Calculated properties

## Cs3K2P4 (C2/m)
HSE results
magnitude of the largest P magnetic moment within atomic spheres: 0.11 μB